Calculations on LuGaO$_{2}$ (space group No. 194) with DFT-HSE06 yield a calculated energy band gap of 2.23 eV. With r²SCAN+U, we obtain for Li4Fe3RuO8 (space group Pm) an average volume per atom of 9.0 Å³/atom. With DFT-PBE, we obtain for MnCoRhGe (space group No. 216) a ΔE$_{f}$ of -0.29 eV atom⁻¹. With DFT-HSE06, we obtain for BaAuAs (space group No. 194) a calculated energy band gap of 0.00 eV. Calculations on CsLa$_{2}$CuSe$_{6}$ (space group No. 12) with DFT-r2SCAN yield a magnetization M of 0.00 μB per atom. Calculations on KTl$_{2}$PdCl$_{5}$ (space group No. 123) with DFT-HSE06 yield a ΔE$_{f}$ of -1.13 eV atom⁻¹. Calculations on andreyivanovite (CrFeP) (non-spin-polarized) with DFT-r2SCAN yield a mass per unit volume of 7.17 g/cm³, a cohesive energy (E$_{coh}$) of 4.12 eV atom⁻¹ and an electronic density of states at the Fermi level N(E$_{F}$) of 1.26 per eV per atom. With DFT-r2SCAN, we obtain for PaP$_{2}$ (space group No. 129) a mass per unit volume of 8.29 g/cm³, an energy above the lowest-energy combination of other phases of 6 meV/atom, a cohesive energy (E$_{coh}$) of 5.54 eV atom⁻¹ and an electronic density of states at the Fermi level N(E$_{F}$) of 0.54 per eV per atom. Calculations on Li3Cr3V2S8 (space group P-3m1) with r²SCAN+rVV10 yield an average volume per atom of 15.3 Å³/atom. With r²SCAN, harmonic, we obtain for Ca$_{2}$Al$_{2}$(B$_{2}$O$_{5}$)(BO$_{3}$)$_{2}$ (space group No. 2) a lowest Γ-point optical phonon frequency (r2SCAN, negative if imaginary) of 96 cm⁻¹, a highest optical phonon frequency at the Gamma point calculated with r2SCAN without LO/TO splitting of 1399 cm⁻¹, a lowest cell-doubling phonon frequency (r2SCAN, negative if imaginary) of 69 cm⁻¹, a largest-magnitude imaginary frequency in the r2SCAN phonon spectrum (shown as negative, 0 if none) of 0 cm⁻¹, a phonon cutoff frequency from r2SCAN of 1523 cm⁻¹ and a mean phonon wavenumber at the r²SCAN level of 561 cm⁻¹. With r²SCAN+rVV10, we obtain for Na2Te7 (space group R-3) a ΔE$_{f}$ of -0.26 eV atom⁻¹. Calculations on Ba$_{3}$TiTc$_{2}$O$_{9}$ (space group No. 38) with DFT-r2SCAN yield a ΔE$_{f}$ of -2.75 eV atom⁻¹. Calculations on Na$_{2}$SiSe$_{3}$ (space group No. 12) with DFT-r2SCAN yield a G of 5.7 GPa and an elastic modulus of 15 GPa. With DFT-r2SCAN, we obtain for Ta$_{4}$Ni$_{2}$C (space group No. 227) an average volume per atom of 14.0 Å³/atom. With DFT-r2SCAN, we obtain for SrCaSi$_{2}$N$_{4}$ (space group No. 4) a mass per unit volume of 3.98 g/cm³ and a cohesive energy (E$_{coh}$) of 5.42 eV atom⁻¹. Calculations on NaBeAs (space group No. 129) with DFT-HSE06 yield a calculated energy band gap of 1.96 eV. With DFT-r2SCAN, we obtain for Hf$_{9}$Ni$_{4}$Ge (space group No. 194) an average volume per atom of 18.1 Å³/atom. With an optimally tuned hybrid (PBE-based, with a spin-orbit correction), we obtain for Ca$_{2}$LaH$_{7}$ (space group No. 156) an offset of the lowest direct gap above the band gap, calculated with the optimally tuned hybrid of 1.20 eV. Calculations on EuPd$_{2}$Sn$_{2}$ (space group No. 129) with DFT-r2SCAN yield a magnetization M of 0.00 μB per atom. With DFT-r2SCAN, we obtain for Ta$_{4}$FeP (space group No. 124) (non-spin-polarized) a G of 112 GPa and an elastic modulus of 289 GPa. With DFT-r2SCAN, we obtain for Ta$_{4}$CN$_{3}$ (space group No. 160) a ΔE$_{f}$ of -1.08 eV atom⁻¹. Calculations on Hf3VNi2Si4 (space group Cm) with DFT-r2SCAN yield an average volume per atom of 14.8 Å³/atom. With PBE force theorem, mean field, we obtain for SrMn$_{4}$Bi$_{5}$ (space group No. 187) (transition: Curie) a mean-field Curie temperature from the magnetic force theorem of 602 K. Calculations on MoTcO$_{5}$ (space group No. 62) with r²SCAN+U yield a mass per unit volume of 4.37 g/cm³ and an energy above the lowest-energy combination of other phases of 77 meV/atom. With DFT-r2SCAN, we obtain for Na5Zr2F13 (space group C2/m) a mass per unit volume of 3.42 g/cm³, an energy above the lowest-energy combination of other phases of -13 meV/atom and a cohesive energy (E$_{coh}$) of 5.00 eV atom⁻¹. With DFT-r2SCAN, we obtain for Sc2AlGe2 (space group P4/mbm) a magnetization M of 0.00 μB per atom. With DFT-r2SCAN, we obtain for BeWN$_{2}$ (space group No. 186) a mass per unit volume of 10.35 g/cm³, an energy above the lowest-energy combination of other phases of -92 meV/atom and a cohesive energy (E$_{coh}$) of 6.25 eV atom⁻¹. Calculations on Cs$_{2}$NiO$_{3}$ (space group No. 12) with r²SCAN+U yield a calculated E$_{g}$ (direct) of 0.99 eV. Calculations on Gd$_{3}$W$_{2}$B$_{10}$ (space group No. 10) with DFT-r2SCAN yield an incompressibility of 203 GPa. With DFT-r2SCAN, we obtain for Fe$_{2}$Co$_{5}$Al (space group No. 139) a magnetization M of 1.80 μB per atom. Calculations on Li$_{2}$FeO$_{3}$ (space group No. 70) with r²SCAN+U yield a magnetization M of 0.00 μB per atom. Measurements on RbSb (P212121) find a band gap of 0.88 eV and a density of 4.08 g/cm³ (X-ray). With HSEsol, we obtain for RbSb (space group No. 19) a calculated E$_{g}$ (direct) of 1.10 eV, a calculated E$_{g}$ (with SOC) of 1.06 eV, a mass per unit volume of 4.12 g/cm³ and an energy above the lowest-energy combination of other phases of -50 meV/atom.